[scalar-relativistic Hartree-Fock] an isolated pair of neutral Ta and Bi atoms, lowest electronic state found, relative to the separate atoms (remark: not checked against measurements; lacks spin-orbit coupling, which matters here): interatomic potential energy U(r) at r = 1.2 Å = 155.7 eV, interatomic potential energy U(r) at r = 1.3 Å = 105.4 eV, interatomic potential energy U(r) at r = 1.4 Å = 71.53 eV, interatomic potential energy U(r) at r = 1.5 Å = 48.83 eV, interatomic potential energy U(r) at r = 1.6 Å = 33.34 eV, interatomic potential energy U(r) at r = 1.8 Å = 15.33 eV
[scalar-relativistic LDA] isolated neutral Ne–Sr atom pair, lowest electronic state found, relative to the separate atoms (remark: not checked against measurements): interatomic potential energy U(r) at r = 1.8 Å = 2.619 eV, interatomic potential energy U(r) at r = 2 Å = 1.096 eV, interatomic potential energy U(r) at r = 2.2 Å = 0.478 eV, interatomic potential energy U(r) at r = 2.4 Å = 0.229 eV, interatomic potential energy U(r) at r = 2.6 Å = 0.120 eV, interatomic potential energy U(r) at r = 2.8 Å = 0.062 eV
[scalar-relativistic r²SCAN] isolated neutral As–Te atom pair, lowest electronic state found, relative to the separate atoms (remark: not checked against measurements): interatomic potential energy U(r) at r = 1.4 Å = 35.81 eV, interatomic potential energy U(r) at r = 1.5 Å = 22.80 eV, interatomic potential energy U(r) at r = 1.6 Å = 13.80 eV, interatomic potential energy U(r) at r = 1.8 Å = 3.428 eV, interatomic potential energy U(r) at r = 2 Å = -1.100 eV, interatomic potential energy U(r) at r = 2.2 Å = -2.717 eV
[scalar-relativistic LDA] isolated neutral N–K atom pair, lowest electronic state found, relative to the separate atoms (remark: not checked against measurements): interatomic potential energy U(r) at r = 0.8 Å = 69.16 eV, interatomic potential energy U(r) at r = 0.9 Å = 38.79 eV, interatomic potential energy U(r) at r = 1 Å = 21.91 eV, interatomic potential energy U(r) at r = 1.1 Å = 12.55 eV, interatomic potential energy U(r) at r = 1.2 Å = 7.336 eV, interatomic potential energy U(r) at r = 1.3 Å = 4.371 eV
[scalar-relativistic r²SCAN] isolated neutral Zr–Nb atom pair, lowest electronic state found, relative to the separate atoms (remark: not checked against measurements; r2SCAN's free Zr atom has a configuration that isn't the lowest in CCSD(T)): interatomic potential energy U(r) at r = 1 Å = 190.5 eV, interatomic potential energy U(r) at r = 1.1 Å = 117.3 eV, interatomic potential energy U(r) at r = 1.2 Å = 72.02 eV, interatomic potential energy U(r) at r = 1.3 Å = 43.18 eV, interatomic potential energy U(r) at r = 1.4 Å = 24.91 eV, interatomic potential energy U(r) at r = 1.5 Å = 13.34 eV
[scalar-relativistic ωB97M-V] isolated neutral H–Si atom pair, lowest electronic state found, relative to the separate atoms (remark: not checked against measurements): interatomic potential energy U(r) at r = 0.05 Å = 2939.3 eV, interatomic potential energy U(r) at r = 0.07 Å = 1894.7 eV, interatomic potential energy U(r) at r = 0.1 Å = 1145.4 eV, interatomic potential energy U(r) at r = 0.125 Å = 811.9 eV, interatomic potential energy U(r) at r = 0.15 Å = 600.2 eV, interatomic potential energy U(r) at r = 0.2 Å = 358.2 eV
[scalar-relativistic CCSD(T)] isolated neutral Ne–Y atom pair, lowest electronic state found, relative to the separate atoms (remark: not checked against measurements): interatomic potential energy U(r) at r = 2.6 Å = 0.296 eV, interatomic potential energy U(r) at r = 2.8 Å = 0.205 eV, interatomic potential energy U(r) at r = 3 Å = 0.143 eV, interatomic potential energy U(r) at r = 3.25 Å = 0.089 eV
[scalar-relativistic CCSD(T)] isolated neutral Mg–Se atom pair, lowest electronic state found, relative to the separate atoms (remark: not checked against measurements): interatomic potential energy U(r) at r = 1.1 Å = 45.61 eV, interatomic potential energy U(r) at r = 1.2 Å = 31.18 eV, interatomic potential energy U(r) at r = 1.3 Å = 21.24 eV, interatomic potential energy U(r) at r = 1.4 Å = 14.11 eV, interatomic potential energy U(r) at r = 1.5 Å = 8.916 eV, interatomic potential energy U(r) at r = 1.6 Å = 5.173 eV
[scalar-relativistic r²SCAN] isolated neutral C–Y atom pair, lowest electronic state found, relative to the separate atoms (remark: not checked against measurements): interatomic potential energy U(r) at r = 0.4 Å = 968.2 eV, interatomic potential energy U(r) at r = 0.45 Å = 701.1 eV, interatomic potential energy U(r) at r = 0.5 Å = 520.7 eV, interatomic potential energy U(r) at r = 0.6 Å = 304.4 eV, interatomic potential energy U(r) at r = 0.7 Å = 183.4 eV, interatomic potential energy U(r) at r = 0.8 Å = 109.5 eV
[scalar-relativistic r²SCAN] isolated neutral Ar–Hf atom pair, lowest electronic state found, relative to the separate atoms (remark: not checked against measurements; lacks spin-orbit coupling, which matters here): interatomic potential energy U(r) at r = 1 Å = 140.6 eV, interatomic potential energy U(r) at r = 1.1 Å = 93.29 eV, interatomic potential energy U(r) at r = 1.2 Å = 62.35 eV, interatomic potential energy U(r) at r = 1.3 Å = 42.42 eV, interatomic potential energy U(r) at r = 1.4 Å = 29.15 eV, interatomic potential energy U(r) at r = 1.5 Å = 20.12 eV
[scalar-relativistic CCSD(T)] isolated neutral K–Br atom pair, lowest electronic state found, relative to the separate atoms (remark: not checked against measurements): interatomic potential energy U(r) at r = 1.5 Å = 21.14 eV, interatomic potential energy U(r) at r = 1.6 Å = 14.55 eV, interatomic potential energy U(r) at r = 1.8 Å = 5.762 eV, interatomic potential energy U(r) at r = 2 Å = 0.815 eV, interatomic potential energy U(r) at r = 2.2 Å = -1.830 eV, interatomic potential energy U(r) at r = 2.4 Å = -3.138 eV
[scalar-relativistic MP2] isolated neutral I–Bi atom pair, lowest electronic state found, relative to the separate atoms (remark: not checked against measurements; lacks spin-orbit coupling, which matters here): interatomic potential energy U(r) at r = 2 Å = 5.781 eV, interatomic potential energy U(r) at r = 2.2 Å = 0.947 eV, interatomic potential energy U(r) at r = 2.4 Å = -1.243 eV, interatomic potential energy U(r) at r = 2.6 Å = -2.066 eV
[scalar-relativistic CCSD(T)] an isolated pair of neutral N and Ne atoms, lowest electronic state found, relative to the separate atoms (remark: not checked against measurements): interatomic potential energy U(r) at r = 2.2 Å = 0.269 eV, interatomic potential energy U(r) at r = 2.4 Å = 0.112 eV, interatomic potential energy U(r) at r = 2.6 Å = 0.043 eV
[scalar-relativistic PBE0] an isolated pair of neutral F and Au atoms, lowest electronic state found, relative to the separate atoms (remark: not checked against measurements): interatomic potential energy U(r) at r = 0.25 Å = 6846.2 eV, interatomic potential energy U(r) at r = 0.3 Å = 4398.1 eV, interatomic potential energy U(r) at r = 0.35 Å = 2944.5 eV, interatomic potential energy U(r) at r = 0.4 Å = 2051.8 eV, interatomic potential energy U(r) at r = 0.45 Å = 1471.1 eV, interatomic potential energy U(r) at r = 0.5 Å = 1071.4 eV
[scalar-relativistic r²SCAN] isolated neutral Cr–Co atom pair, lowest electronic state found, relative to the separate atoms (remark: not checked against measurements): interatomic potential energy U(r) at r = 0.2 Å = 11785.8 eV, interatomic potential energy U(r) at r = 0.25 Å = 7142.1 eV, interatomic potential energy U(r) at r = 0.3 Å = 4581.0 eV, interatomic potential energy U(r) at r = 0.35 Å = 3102.2 eV, interatomic potential energy U(r) at r = 0.4 Å = 2198.4 eV, interatomic potential energy U(r) at r = 0.45 Å = 1570.2 eV
[scalar-relativistic r²SCAN] isolated neutral S–Cu atom pair, lowest electronic state found, relative to the separate atoms (remark: not checked against measurements): interatomic potential energy U(r) at r = 0.2 Å = 8809.6 eV, interatomic potential energy U(r) at r = 0.25 Å = 5505.3 eV, interatomic potential energy U(r) at r = 0.3 Å = 3585.4 eV, interatomic potential energy U(r) at r = 0.35 Å = 2402.9 eV, interatomic potential energy U(r) at r = 0.4 Å = 1667.8 eV, interatomic potential energy U(r) at r = 0.45 Å = 1200.3 eV
[scalar-relativistic Hartree-Fock] isolated neutral Ta–Ta diatomic system, lowest electronic state found, relative to the separate atoms (remark: not checked against measurements): interatomic potential energy U(r) at r = 0.9 Å = 439.0 eV, interatomic potential energy U(r) at r = 1 Å = 260.7 eV
[scalar-relativistic ωB97M-V] isolated neutral Ne–Se atom pair, lowest electronic state found, relative to the separate atoms (remark: not checked against measurements): interatomic potential energy U(r) at r = 1.6 Å = 4.295 eV, interatomic potential energy U(r) at r = 1.8 Å = 2.460 eV, interatomic potential energy U(r) at r = 2 Å = 1.588 eV, interatomic potential energy U(r) at r = 2.2 Å = 0.780 eV, interatomic potential energy U(r) at r = 2.4 Å = 0.369 eV, interatomic potential energy U(r) at r = 2.6 Å = 0.166 eV
[scalar-relativistic CCSD(T)] isolated neutral Ag–Ba atom pair, lowest electronic state found, relative to the separate atoms (remark: not checked against measurements): interatomic potential energy U(r) at r = 0.45 Å = 4792.6 eV, interatomic potential energy U(r) at r = 0.5 Å = 3541.5 eV, interatomic potential energy U(r) at r = 0.6 Å = 1988.7 eV, interatomic potential energy U(r) at r = 0.7 Å = 1162.1 eV, interatomic potential energy U(r) at r = 0.8 Å = 726.5 eV, interatomic potential energy U(r) at r = 0.9 Å = 458.2 eV
[scalar-relativistic MP2] an isolated pair of neutral Mg and Ar atoms, lowest electronic state found, relative to the separate atoms (remark: not checked against measurements): interatomic potential energy U(r) at r = 2.6 Å = 0.520 eV, interatomic potential energy U(r) at r = 2.8 Å = 0.328 eV, interatomic potential energy U(r) at r = 3 Å = 0.199 eV, interatomic potential energy U(r) at r = 3.25 Å = 0.099 eV, interatomic potential energy U(r) at r = 3.5 Å = 0.042 eV, interatomic potential energy U(r) at r = 3.75 Å = 0.012 eV
[scalar-relativistic Hartree-Fock] isolated neutral Ar–Se atom pair, lowest electronic state found, relative to the separate atoms (remark: not checked against measurements): interatomic potential energy U(r) at r = 3 Å = 0.267 eV, interatomic potential energy U(r) at r = 3.25 Å = 0.123 eV
[scalar-relativistic r²SCAN] isolated neutral O–Sr atom pair, lowest electronic state found, relative to the separate atoms (remark: not checked against measurements): interatomic potential energy U(r) at r = 1.6 Å = -3.055 eV
[scalar-relativistic r²SCAN] isolated neutral V–Pb atom pair, lowest electronic state found, relative to the separate atoms (remark: not checked against measurements): interatomic potential energy U(r) at r = 0.7 Å = 776.9 eV, interatomic potential energy U(r) at r = 0.8 Å = 464.8 eV, interatomic potential energy U(r) at r = 0.9 Å = 291.9 eV
[scalar-relativistic CCSD(T)] isolated neutral He–Sc atom pair, lowest electronic state found, relative to the separate atoms (remark: not checked against measurements): interatomic potential energy U(r) at r = 0.05 Å = 8563.2 eV, interatomic potential energy U(r) at r = 0.07 Å = 5458.8 eV, interatomic potential energy U(r) at r = 0.1 Å = 3252.6 eV, interatomic potential energy U(r) at r = 0.125 Å = 2303.1 eV, interatomic potential energy U(r) at r = 0.15 Å = 1718.1 eV, interatomic potential energy U(r) at r = 0.2 Å = 1058.2 eV